{"compound": "CuInPI", "space_group": "R3m", "system": "(11-20) surface, 14.5 Å film", "method": "PBE", "remark": "doubtful: it includes the strain energy of another functional's geometry", "surface energy [J/m²]": 0.34}
{"compound": "PtCoO2", "space_group": "R-3m, no. 166", "system": "(11-20)-oriented surface, 7.0 Å film", "method": "PBE+U", "remark": "doubtful: it includes the strain energy of another functional's geometry", "surface energy [J/m²]": 1.65}
{"compound": "AgBiS", "space_group": "Pnma", "system": "(010) surface, 8.8 Å film", "method": "PBEsol", "remark": "doubtful: it includes the strain energy of another functional's geometry", "surface energy [J/m²]": 0.36}
{"compound": "InGa2AsSb2", "space_group": "P3m1", "system": "(11-20) surface, 6.5 Å film", "method": "PBEsol", "surface energy [J/m²]": 0.57}
{"compound": "ordered CoGe0.5Si0.5", "space_group": "P2_1, no. 4", "system": "(001)-oriented surface, 9.0 Å film", "method": "LDA", "remark": "doubtful: it includes the strain energy of another functional's geometry", "surface energy [J/m²]": 2.36}
{"compound": "Li2PdO2", "space_group": "Immm, no. 71", "system": "(010)-oriented surface, 7.6 Å film", "method": "PBE", "surface energy [J/m²]": 0.74}
{"compound": "TiIrO4", "space_group": "P2_1/c, no. 14", "system": "(010)-oriented surface, 4.6 Å film", "method": "PW91", "remark": "doubtful: it includes the strain energy of another functional's geometry", "surface energy [J/m²]": 1.37}
{"compound": "Ni", "system": "(001)-oriented surface, 10.6 Å film", "measured": "Ni (Fm-3m): mean surface energy = 1.86 J/m²", "method": "LDA", "remark": "doubtful: it includes the strain energy of another functional's geometry", "surface energy [J/m²]": 3.06}
{"compound": "antifluorite Na2O", "system": "(111)-oriented surface, 9.6 Å film", "method": "PBE", "surface energy [J/m²]": 0.38}
{"compound": "LaSi", "space_group": "Cmcm, no. 63", "system": "(100)-oriented surface, 9.2 Å film", "method": "PBE", "surface energy [J/m²]": 1.23}
{"compound": "PdNi2", "space_group": "P-3m1", "system": "(11-20) surface, 5.3 Å film", "method": "vdW-DF-cx", "remark": "doubtful: it includes the strain energy of another functional's geometry", "surface energy [J/m²]": 2.56}
{"compound": "TiCo6Ge6", "space_group": "P6/mmm, no. 191", "system": "(10-11)-oriented surface, 7.6 Å film", "method": "r²SCAN", "remark": "doubtful: it includes the strain energy of another functional's geometry", "surface energy [J/m²]": 1.68}
{"compound": "B1 NaH", "system": "(110)-oriented surface, 8.5 Å film", "method": "revPBE+D3", "remark": "doubtful: it includes the strain energy of another functional's geometry", "surface energy [J/m²]": 0.76}
{"compound": "chalcopyrite ZnSiAs2", "system": "(110)-oriented surface, 7.9 Å film", "method": "PBE", "remark": "doubtful: it includes the strain energy of another functional's geometry", "surface energy [J/m²]": 0.64}
{"compound": "MgCd2O3", "space_group": "P-3m1, no. 164", "system": "(10-10)-oriented surface, 8.4 Å film", "method": "PBEsol", "surface energy [J/m²]": 2.19}
{"compound": "Cu3Al4", "space_group": "C2/m", "system": "(100) surface, 4.4 Å film", "method": "PET-MAD-S 1.6 (machine-learned potential)", "surface energy [J/m²]": 1.14}